scheelite-type hafnium silicate in I4$_{1}$/a, -2.4% (110) biaxial strain by DFT (LDA) -> computed smallest valence-to-conduction band gap at the same k-point 4.926 eV